Simulation summary

According to HSE06-D3(BJ)//r2SCAN+rVV10, the ligand transfer F* + HfCl4 → Cl* + HfFCl3, which hands Cl to a top Zn atom (originally bonded to 4 F and 1 O) on fluorinated wurtzite ZnO(10-10), with 11.9 F per nm² (1.34 nm² cell) (remark: r2SCAN+rVV10 missed its lab check on barriers; a higher saddle may lie on the way; a more strongly bound state lies off this path; the saddle may be that of another motion; the surface is metastable, as it has a lower form) has an effective barrier including desorption, defined as the largest rise from any state to a later state of 1.36 eV.

At the rev-vdW-DF2 level, inward diffusion of F at the Cu(100) surface (the most weakly bound atom of an adsorbed layer of 5.1 F atoms/nm² (3 per cell), with the others left on the surface, from its most stable site on the surface to that 2.15 to 4.3 Å deep) (remark: not checked against measurements; a lower route may have been missed; the saddle leads to a state with another adatom moved) shows an overall barrier height excluding zero-point energy of 3.11 eV, a ZPE correction to E$_a$ of 0 eV and a pre-exp. factor (300 °C) of 1.6e+12 s⁻¹.

According to r2SCAN+rVV10, the etch step *TiBr + *Br → TiBr2(g) (the Ti is an adatom, and takes Br from the terrace) on Ti(0001) with 0.8 Br/nm² on the terrace (A = 1.19 nm² per surface cell) (remark: not checked against measurements; a higher saddle may lie on the way; a lower path may exist; other bonds change too; r2SCAN+rVV10's magnetism here may be an artefact; the open-shell product is less sure) has an effective barrier including desorption, defined as the largest rise from any state to a later state of 4.78 eV.

At the RPBE//r2SCAN+rVV10 level, the etch step *Zn + *SH + HCl(g) → *Zn-Cl + H2S(g) (HCl turning SH into H2S; once the site has reacted with 1 HCl) on bare zinc-blende ZnS(110) (1.22 nm² cell) (remark: not checked against measurements; a barrierless path may exist; a better way to the gas may need less; a higher saddle may lie on the way) shows an effective barrier including desorption, defined as the largest rise from any state to a later state of 0.86 eV.

According to BEEF-vdW on rescaled rev-vdW-DF2 geometries, boron ingress at the Al/Rh-terminated (110) face of RhAl (1.3 B atoms per nm², from the lowest-energy adsorption site to the lowest-energy subsurface site at depth ≤ 2.15 Å) (remark: not checked against measurements; run without spin, though it may be magnetic) has an overall barrier height excluding zero-point energy of 0.85 eV.

At the ωB97M-V//r2SCAN+rVV10 level, the ligand transfer F* + CH3COOH → CH3COO* + HF, which hands CH3COO to a top Zr atom (originally bonded to 6 F) on (100) crystal plane of beta-phase ZrF$_4$, as a surface (A = 1.54 nm² per surface cell) (remark: r2SCAN+rVV10 missed its lab check on barriers; a lower path may exist; the product has a lower form) shows an effective barrier including desorption, defined as the largest rise from any state to a later state of 1.90 eV.

According to RPBE on rescaled rev-vdW-DF2 geometries, outdiffusion of fluorine at the PtSi(011) surface with Si termination (a, b, c labelled so that b < a < c, most weakly bound adatom of the F layer at 5.1 atoms per square nanometre (4 per cell), all other adatoms left adsorbed, from the lowest-energy site between 2.37 and 4.73 Å deep to the lowest-energy site no deeper than 2.37 Å) (remark: not checked against measurements) has an overall barrier height excluding zero-point energy of 1.33 eV.

According to rev-vdW-DF2//r2SCAN+rVV10, the etch step *In + *PH2 + HBr(g) → *In-Br + PH3(g) (HBr turning PH2 into PH3; once the site has reacted with 2 HBr) on bare InP(110) (1.47 nm² cell) (remark: not checked against measurements; a better way to the gas may need less; a lower path may exist; the reference surface relaxed to a lower form) has an effective barrier including desorption, defined as the largest rise from any state to a later state of 1.02 eV.

At the r2SCAN+rVV10 on rescaled rev-vdW-DF2 geometries level, diffusion of subsurface F toward the Al-terminated θ-CuAl$_2$(001) surface (7 F* per cell, areal density 9.6 nm⁻², weakest-binding F emerging from its minimum-energy site ≤ 2.15 Å deep to its minimum-energy surface site, other F* staying adsorbed) (remark: not checked against measurements; the layer reconstructs the surface, and other reconstructions may be lower; a whole plane shifted sideways, so it may depend on the slab's size; metastable, as a structure with a displaced host atom lies lower; the saddle leads to a state with a displaced host atom) shows an overall barrier height excluding zero-point energy of 0.35 eV.

According to BEEF-vdW on rescaled rev-vdW-DF2 geometries, phosphorus ingress at the (111) face of palladium (1.7 P atoms per nm², from the lowest-energy adsorption site to the lowest-energy subsurface site at depth ≤ 2.15 Å) (remark: not checked against measurements) has an overall barrier height excluding zero-point energy of 0.88 eV.

According to RPBE on rescaled rev-vdW-DF2 geometries, outward diffusion of H at the Ru(10-11) surface (the most weakly bound atom of an adsorbed layer of 10.6 H atoms/nm² (7 per cell), with the others left on the surface, from its most stable site 2.15 to 4.3 Å deep to that up to 2.15 Å deep) (remark: not checked against measurements) has an overall barrier height excluding zero-point energy of 0.78 eV.

According to BEEF-vdW on rescaled rev-vdW-DF2 geometries, outward diffusion of H at the Al-terminated γ-TiAl(110) surface (indices of the four-atom cell, the most weakly bound atom of an adsorbed layer of 10.2 H atoms/nm² (7 per cell), with the others left on the surface, from its most stable site 2.15 to 5 Å deep to that up to 2.15 Å deep) (remark: not checked against measurements) has an overall barrier height excluding zero-point energy of 0.52 eV.